DFT results

- clean NiSi(010) (Pnma setting, b the shortest axis), C atom (in C2H5; bonded to 3 H and C) of reacted ZnEt2 (split into C2H5Zn (on Ni and Si) and C2H5 (on Si)), θ = 0.44 nm⁻²: r2SCAN+rVV10 (remark: the thin slab distorts; the surface is metastable, as it has a lower form; other products may be lower) length of the C–H bond 1.09 Å, length of the C–C bond 1.53 Å, height along the surface normal, measured from the adsorbate-free slab's topmost heavy atom 2.6 Å
- second transition state in the aqueous cleavage of the Ge-N bond of Ge(OH)3-NHGe(OH)3 (a cluster model of the oxidised surface of a nitride of Ge) by HF, 3 further explicit waters, etchant at 1 mol/L, associative path; at this point: H transfer: B3LYP-D4/C-PCM r(Ge–N_leaving) 1.907 Å, magnitude of the imaginary wavenumber 619 cm^-1
- bare (0001)-oriented cobalt surface, Cl atom (in Cl2Si; bonded to Si; one of 2 alike) of reacted SiCl4 (split into Cl2Si (on Co) and 2 × Cl (on Co)), θ = 1.19 nm⁻²: PBEsol ΔSCF on r2SCAN+rVV10 geometries (remark: not checked against measurements; other products may be lower) Cl 2p3/2 CLS vs. Si-bonded Cl in gas-phase SiCl₄ (WF of the adsorbate-free surface added) -2.67 eV
- a-In–Ga–Zn–O with cation ratio In:Ga:Zn = 5:1:6, In atom (bonded to 5 O; 3.72 Å from the defect) at an O vacancy holding one H (charge +1; as H on metal; the missing O was bonded to 1 In, 1 Ga and 1 Zn; nearest metals Zn at 1.8 Å, Ga at 2.0 Å, In at 2.7 Å, Zn at 3.3 Å and Zn at 3.4 Å): LAK on r2SCAN geometries (remark: such values missed their lab check, which had only other elements; a learned potential made the glass) C_Q (e²qQ/h) of ¹¹⁵In -254 MHz
- methylated amorphous SiO₂ as a model for SiOCH, with 2.8 Si–CH₃ nm⁻² and 1.4 OH nm⁻², reaction O-H* + HfCp(NMe2)3 → O-Hf(NMe2)3* + CpH (HfCp(NMe2)3 = (cyclopentadienyl)tris(dimethylamido)hafnium), A = 1.45 nm², P = 10 Pa: transition-state theory on r2SCAN+rVV10 (remark: this method missed its lab check on sticking probabilities; one patch of a glass that a learned potential made; the slab may have a lower form; with estimated vibrations) log10 A (s⁻¹), reaction from the adsorbed state, 250 °C 12.5, lg(k/s⁻¹) for the reaction starting from the adsorbed state, 250 °C 2.2
- t-ZrO₂:Al (P42/nmc) with 6.25% Al on the cation sublattice and 1.56% charge-compensating V_O on the O sublattice, polar-phase (111) in-plane lattice, ε∥ = 0%, this phase in its lowest-energy epitaxial orientation, single quasirandom Zr₃₀Al₂O₆₃ supercell: DFT (LDA) (remark: the same calculation in r2SCAN+rVV10 missed its lab check) mean static dielectric constant at fixed strain 38.1, static ε^S33 in the film frame, fourfold axis at ~55° to the film normal 36.6, lowest principal static dielectric constant at constant strain 21.2, intermediate principal static dielectric constant at constant strain 44.7, highest principal static relative permittivity at constant strain 48.5
- the gas-phase dissociative electron attachment e⁻ + Sn(SH)3 → Sn(SH)2 + SH⁻: PBE0-D3(BJ)//ωB97X-D3(BJ) (remark: not checked against measurements) thermochemical threshold at 0 K -0.85 eV
- HfO₂ (polar orthorhombic, Pca2_1) co-doped with Y on 6.25% and Gd on 6.25% of cation sites, with charge-compensating vacancies on 3.12% of the O sublattice, fully relaxed Hf₂₈Y₂Gd₂O₆₂ supercell, one special quasi-random structure: r2SCAN+rVV10 (remark: not checked against measurements) unit-cell parameter a 5.252 Å, b 5.060 Å, c 5.113 Å